Calculated properties

Formula & Symmetry & Theory & E$_{VBM}$ − E$_{VBM}$(opposite spin) [eV] & Opposite-spin CBM relative to the overall CBM [eV] \\
\hline
La3CeO4Cl4 & Pmm2 & r2SCAN+U & 2.70 & 0.23 \\
GdMn$_3$O$_{12}$V$_4$ & No. 148 & r2SCAN+U & 2.50 & 0.87 \\
VPO$_4$·2H$_2$O & No. 14 & r2SCAN+U & 1.92 & 1.30 \\
Eu2BiVO6 & Cmc21 & r2SCAN meta-GGA & 3.10 & 0.42 \\
MgTi2O4 & P1 & r2SCAN+U & 0.48 & 0.05 \\
H$_8$KN$_4$Yb & No. 15 & r2SCAN meta-GGA & 0.16 & 2.22 \\
Fe$_5$O$_{24}$P$_6$W & No. 1 & r2SCAN+U & 1.09 & 0.21 \\
O$_{12}$Re$_3$Yb & No. 176 & r2SCAN meta-GGA & 0.03 & 3.30 \\